DFT results

Formula & Theory & Eckart transmission coefficient for the highest-energy transition state at 100 °C & Eckart transmission coefficient for the highest-energy transition state at 200 °C & Eckart transmission coefficient for the highest-energy transition state at 300 °C & Eckart transmission coefficient for the highest-energy transition state at 400 °C \\
\hline
the gas-phase protolysis Al(CH3)2Cl + (CH3)3CNH2 → Al((CH3)3CNH)(CH3)Cl + CH4 & ωB97M-V//ωB97X-D3(BJ) & 3.3 & 2.1 & 1.7 & 1.5 \\